compound & symmetry & case & theory & remark & calculated band gap by G0W0 [eV] & observed \\
\hline
sodium sulfate (Na2SO4) & P6_222, hexagonal & - & G0W0@r2SCAN & - & 8.49 & - \\
LaAsO3 & P2_1/m, monoclinic & - & G0W0@r2SCAN & - & 4.73 & - \\
RbInW2O8 & P2/c, monoclinic & - & G0W0@r2SCAN & - & 5.20 & - \\
Be(HCO3)2 & C2/c & - & G0W0@r2SCAN & - & 10.59 & - \\
Tl3CaHgTa3O14 & R-3m, rhombohedral & - & G0W0@r2SCAN & - & 2.05 & - \\
LiBiTeO6 & P4_2nm, tetragonal & - & G0W0@r2SCAN & - & 1.95 & - \\
ordered Sn0.75Ge0.25S2 & P-3m1, trigonal & - & G0W0@r2SCAN & - & 2.24 & - \\
Cs2TlAlF6 & Fm-3m, cubic & - & G0W0@r2SCAN & - & 8.97 & - \\
BiSc2SbO8 & Cm, monoclinic & - & G0W0@r2SCAN & - & 2.22 & - \\
KGaHf2O6 & Cmcm, orthorhombic & - & G0W0@r2SCAN & - & 6.33 & - \\
Cs6Li5AlAs2Te2S2 & Pccm & - & G0W0@r2SCAN & - & 2.94 & - \\
Li2MgB4C4 & C2/c, monoclinic & - & G0W0@r2SCAN & - & 1.98 & - \\
InCrNbO7 & P-3, trigonal & - & G0W0@r2SCAN & - & 4.05 & - \\
V2O5·3H2O & P1 & - & G0W0@r2SCAN & - & 3.30 & - \\
Tm4MgC2S2Br2 & P-3m1, trigonal & against: TiO2 & G0W0@r2SCAN & 4f levels left out & 1.63 & - \\
Rb2LuScO4 & Pmma, orthorhombic & - & G0W0@r2SCAN & - & 5.97 & - \\
SrNdGaO4 & Cmcm, orthorhombic & against: CdTe & G0W0@r2SCAN & 4f levels left out & 5.58 & - \\
Li3Al2H9 & P63/m & - & G0W0@r2SCAN & - & 6.37 & - \\
CsNbSBr4 & C2, monoclinic & - & G0W0@r2SCAN & - & 3.37 & - \\
ordered SiSe1.5S0.5 & Cm, monoclinic & - & G0W0@r2SCAN & - & 3.82 & - \\
Cd7Zn2S8Cl2 & P-4m2 & - & G0W0@r2SCAN & - & 2.76 & - \\
ordered Ba0.5Sr0.5SiN2 & Pbcm, orthorhombic & - & G0W0@r2SCAN & - & 4.55 & - \\
B-tantalum pentoxide & - & - & G0W0@r2SCAN & - & 5.00 & Ta2O5 (phase not stated): band gap = 4.0 eV (approximate) \\
KNaAl2Te2Se2 & C2/c & against: water & G0W0@r2SCAN & - & 3.74 & - \\
Nb4SbO8(PO4)3 & P-4, tetragonal & - & G0W0@r2SCAN & - & 4.94 & - \\
SnGeO2F4 & P-1 & - & G0W0@r2SCAN & - & 5.23 & - \\
Ca4Ta2O9 & P3c1, trigonal & - & G0W0@r2SCAN & - & 6.32 & - \\
Rb2CaHfO4 & Pbcm, orthorhombic & - & G0W0@r2SCAN & - & 6.48 & - \\
Al4O2(BO4)(BO3) & Cmc21 & - & G0W0@r2SCAN & - & 8.70 & - \\
Ga2AlS4 & P6_3/mmc, hexagonal & - & G0W0@r2SCAN & - & 2.87 & - \\
BaCaSi2N4 & P21/c & - & G0W0@r2SCAN & - & 5.04 & - \\
NaGeSiN3 & Cc, monoclinic & - & G0W0@r2SCAN & - & 3.88 & - \\